ωB97M-V//ωB97X-D3(BJ) predicts that the ionizing electron–TaCl2(OH) collision in the gas phase that yields the TaCl2 cation, a neutral OH fragment and 2 free electrons (remark: not checked against measurements; a ground state's spin is unsure; spin-contaminated) has a thermochemical onset at 0 K of 13.28 eV.
B2GP-PLYP-D3(BJ)//ωB97X-D3(BJ) predicts that the ionizing electron–Ge(NH2)2 collision in the gas phase that yields the Ge(NH2) cation, a neutral NH2 fragment and 2 free electrons (remark: not checked against measurements) has a thermochemical onset at 0 K of 10.39 eV.
r2SCAN-D4//ωB97X-D3(BJ) gives the gas-phase dissociative ionization e⁻ + TiMeCl → TiMe + Cl⁺ + 2 e⁻ (remark: not checked against measurements) a thermochemical onset at 0 K of 17.97 eV.
PBE0-D3(BJ)//ωB97X-D3(BJ) gives the gas-phase dissociative ionization e⁻ + NiCl → Ni⁺ + Cl + 2 e⁻ (remark: not checked against measurements; the double hybrid and the other functionals disagree) a thermochemical onset at 0 K of 11.58 eV.
r2SCAN-D4//ωB97X-D3(BJ) gives the reaction Co(CO)3(NO)(g) + e⁻ → Co(CO)3(g) + NO⁻(g) (remark: not checked against measurements) a thermochemical onset at 0 K of 2.33 eV.
B2GP-PLYP-D3(BJ)//ωB97X-D3(BJ) predicts that the gas-phase dissociative electron attachment e⁻ + TaO2 → TaO + O⁻ (remark: not checked against measurements) has a thermochemical onset at 0 K of 5.48 eV.
PBE0-D3(BJ)//ωB97X-D3(BJ) predicts that the gas-phase dissociative ionization e⁻ + ZnMe(SiMe3) → Zn(SiMe3) + CH3⁺ + 2 e⁻ (remark: not checked against measurements) has a thermochemical onset at 0 K of 12.84 eV.
CCSD(T)//ωB97X-D3(BJ) predicts that the gas-phase dissociative ionization e⁻ + SnMeBr3 → SnMeBr2 + Br⁺ + 2 e⁻ (remark: not checked against measurements) has a thermochemical onset at 0 K of 14.89 eV.
r2SCAN-D4//ωB97X-D3(BJ) gives the gas-phase electron-impact dissociative ionization SiH3(NiPr2) + e⁻ → NiPr2⁺ (rearranged) + SiH3 + 2e⁻ (remark: not checked against measurements) a thermochemical onset at 0 K of 8.62 eV.
r2SCAN-D4//ωB97X-D3(BJ) predicts that dissociative ionization of gaseous InCl3(PH3) by electron impact to give InCl3 + PH3⁺ + 2 e⁻ (remark: not checked against measurements) has a thermochemical onset at 0 K of 10.40 eV.
ωB97M-V//ωB97X-D3(BJ) predicts that the ionizing collision of an electron with a free BBr3(CO) molecule producing BBr2(CO) + Br⁺ + 2e (remark: not checked against measurements) has a thermochemical onset at 0 K of 14.37 eV.
B2GP-PLYP-D3(BJ)//ωB97X-D3(BJ) predicts that the process PO(g) + e⁻ → P⁺(g) + O(g) + 2e⁻ (remark: not checked against measurements) has a thermochemical onset at 0 K of 16.39 eV.
r2SCAN-D4//ωB97X-D3(BJ) predicts that the gas-phase dissociative electron attachment e⁻ + AlH2(NHtBu) → AlH2 + NHtBu⁻ (remark: not checked against measurements) has a thermochemical onset at 0 K of 3.47 eV.
B2GP-PLYP-D3(BJ)//ωB97X-D3(BJ) gives the gas-phase dissociative electron attachment e⁻ + AlMe3(C2H4) → AlMe2(C2H4) + CH3⁻ (remark: not checked against measurements) a thermochemical onset at 0 K of 2.69 eV.
B2GP-PLYP-D3(BJ)//ωB97X-D3(BJ) predicts that the gas-phase ion-pair formation e⁻ + Nb(OEt)4 → Nb(OEt)3⁺ + OEt⁻ + e⁻ (remark: not checked against measurements) has a thermochemical onset at 0 K of 7.69 eV.
r2SCAN-D4//ωB97X-D3(BJ) predicts that the gas-phase ion-pair formation e⁻ + RuBr3 → RuBr2⁺ + Br⁻ + e⁻ (remark: not checked against measurements; a ground state's spin is unsure) has a thermochemical onset at 0 K of 8.09 eV.
CCSD(T)//ωB97X-D3(BJ) gives the gas-phase dissociative ionization e⁻ + RuMe3 → RuMe2 + CH3⁺ + 2 e⁻ (remark: not checked against measurements) a thermochemical onset at 0 K of 12.30 eV.
r2SCAN-D4//ωB97X-D3(BJ) predicts that the gas-phase dissociative ionization e⁻ + InH2(NEt2) → InH(NEt2)⁺ + H + 2 e⁻ (remark: not checked against measurements) has a thermochemical onset at 0 K of 8.93 eV.
CCSD(T)//ωB97X-D3(BJ) gives dissociative ionization of gaseous Bi(OH)2 by electron impact to give Bi(OH) + OH⁺ + 2 e⁻ (remark: not checked against measurements) a thermochemical onset at 0 K of 15.63 eV.
PBE0-D3(BJ)//ωB97X-D3(BJ) predicts that the reaction TiCl3(NCO)(g) + e⁻ → TiCl2(NCO)⁺(g) + Cl(g) + 2e⁻ (remark: not checked against measurements) has a thermochemical onset at 0 K of 12.55 eV.
ωB97M-V//ωB97X-D3(BJ) predicts that the ionizing collision of an electron with a free CrOCl molecule producing CrCl + O⁺ + 2e (remark: not checked against measurements) has a thermochemical onset at 0 K of 18.43 eV.
ωB97M-V//ωB97X-D3(BJ) predicts that the gas-phase ion-pair formation e⁻ + ZrCp(NH2)3 → Zr(NH2)3⁺ + Cp⁻ + e⁻ (remark: not checked against measurements) has a thermochemical onset at 0 K of 8.08 eV.
r2SCAN-D4//ωB97X-D3(BJ) gives the gas-phase ion-pair formation e⁻ + GeMe3(Me-amd) → GeMe3⁺ + Me-amd⁻ + e⁻ (Me-amd: N,N'-dimethylacetamidinato) (remark: not checked against measurements) a thermochemical onset at 0 K of 7.89 eV.
CCSD(T)//ωB97X-D3(BJ) gives the gas-phase ion-pair formation e⁻ + MoO2Br → MoO2⁺ + Br⁻ + e⁻ (remark: not checked against measurements; some of this molecule's thresholds have a large triples correction) a thermochemical onset at 0 K of 9.18 eV.
CCSD(T)//ωB97X-D3(BJ) gives the gas-phase dissociative electron attachment e⁻ + SnH2(NCMe) → SnH2⁻ + MeCN (NCMe: acetonitrile) (remark: not checked against measurements) a thermochemical onset at 0 K of -0.60 eV.
CCSD(T)//ωB97X-D3(BJ) gives the gas-phase dissociative electron attachment e⁻ + MoO2FCl → MoO2F⁻ + Cl (remark: not checked against measurements; some of this molecule's thresholds have a large triples correction) a thermochemical onset at 0 K of 1.93 eV.
PBE0-D3(BJ)//ωB97X-D3(BJ) gives the gas-phase dissociative ionization e⁻ + SiCl4(NHMe2) → SiCl4 + HNMe2⁺ + 2 e⁻ (remark: not checked against measurements) a thermochemical onset at 0 K of 8.24 eV.
r2SCAN-D4//ωB97X-D3(BJ) gives the gas-phase dissociative ionization e⁻ + GaBr3(OMe2) → GaBr3⁺ + Me2O + 2 e⁻ (remark: not checked against measurements) a thermochemical onset at 0 K of 11.15 eV.
B2GP-PLYP-D3(BJ)//ωB97X-D3(BJ) gives the gas-phase dissociative ionization e⁻ + SnH3(NHtBu) → SnH2(NHtBu) + H⁺ + 2 e⁻ (remark: not checked against measurements) a thermochemical onset at 0 K of 16.53 eV.
PBE0-D3(BJ)//ωB97X-D3(BJ) gives the ionizing electron–Fe(CO)5 collision in the gas phase that yields the Fe(CO)4 cation, a neutral CO fragment and 2 free electrons (remark: the double hybrid and the other functionals disagree; a ground state's spin is unsure) a thermochemical onset at 0 K of 8.87 eV.
B2GP-PLYP-D3(BJ)//ωB97X-D3(BJ) predicts that the gas-phase dissociative ionization e⁻ + Ge(OH)(dmamp) → Ge(dmamp)⁺ + OH + 2 e⁻ (dmamp: 1-dimethylamino-2-methyl-2-propoxo) (remark: not checked against measurements) has a thermochemical onset at 0 K of 9.53 eV.
PBE0-D3(BJ)//ωB97X-D3(BJ) gives the electron-induced heterolytic cleavage VOBr3 → VBr3⁺ + O⁻ in the gas phase (remark: not checked against measurements) a thermochemical onset at 0 K of 12.82 eV.